Computed values

Task: estimate the DFT (r2SCAN) result for volume diffusion of indium in rhodium (remark: this method missed its lab check).
Answer: In_Rh–V_Rh pair migration barrier 1.88 eV